{"formula": "Hf5ZrTiN7", "sg": "No. 8", "case": "neutral nitrogen vacancy (V_N) (site 7 of 7), 42-atom cell, from the pure elements", "xc": "DFT-r2SCAN", "remark": "doubtful", "formation energy [eV]": 3.2}